Calculated properties

Within ωB97M-V//ωB97X-D3(BJ), gaseous SeOF2 (name: difluorooxoselenium) is found to have a change in the cation's energy on relaxing from the neutral's geometry of -0.42 eV and a change in the anion's energy on relaxing from the neutral's geometry of -1.93 eV.
gaseous IBr (name: iodine monobromide) was studied in ωB97M-V//ωB97X-D3(BJ), where its change in the cation's energy on relaxing from the neutral's geometry equals -0.05 eV and its change in the anion's energy on relaxing from the neutral's geometry equals -1.10 eV.
gaseous Mo(C6H6)(CO)2 (name: (benzene)dicarbonylmolybdenum) was studied in ωB97M-V//ωB97X-D3(BJ), where its change in the cation's energy on relaxing from the neutral's geometry equals -0.29 eV and its change in the anion's energy on relaxing from the neutral's geometry equals -0.14 eV.
gaseous WO(NMe2) (name: (dimethylamido)oxotungsten) was studied in ωB97M-V//ωB97X-D3(BJ) (remark: a ground state's spin is unsure; spin-contaminated), where its change in the cation's energy on relaxing from the neutral's geometry equals -0.57 eV.
gaseous AlCl2(OMe) (name: dichloro(methoxo)aluminium) was studied in ωB97M-V//ωB97X-D3(BJ), where its change in the cation's energy on relaxing from the neutral's geometry equals -0.72 eV.
Within ωB97M-V//ωB97X-D3(BJ), gaseous AlHEt2 (name: diethylhydridoaluminium) is found to have a change in the cation's energy on relaxing from the neutral's geometry of -0.71 eV.
Within ωB97M-V//ωB97X-D3(BJ), gaseous La(iPr-fmd)2 (name: bis(N,N'-diisopropylformamidinato)lanthanum) is found to have a change in the cation's energy on relaxing from the neutral's geometry of -0.23 eV.
Within ωB97M-V//ωB97X-D3(BJ), gaseous Ir(acac)3 (name: tris(acetylacetonato)iridium) is found to have a change in the cation's energy on relaxing from the neutral's geometry of -0.36 eV.
gaseous Al(hfac) (name: (hexafluoroacetylacetonato)aluminium) was studied in ωB97M-V//ωB97X-D3(BJ), where its change in the cation's energy on relaxing from the neutral's geometry equals -0.59 eV and its change in the anion's energy on relaxing from the neutral's geometry equals -0.50 eV.
Within ωB97M-V//ωB97X-D3(BJ), gaseous AlCl3(thf) (name: trichloro(tetrahydrofuran)aluminium) is found to have a change in the cation's energy on relaxing from the neutral's geometry of -0.79 eV.
gaseous GeMeCl3 (name: trichloro(methyl)germane) was studied in ωB97M-V//ωB97X-D3(BJ), where its change in the cation's energy on relaxing from the neutral's geometry equals -0.68 eV.
gaseous MoF2(OH) (name: difluoro(hydroxo)molybdenum) was studied in ωB97M-V//ωB97X-D3(BJ), where its change in the cation's energy on relaxing from the neutral's geometry equals -0.67 eV.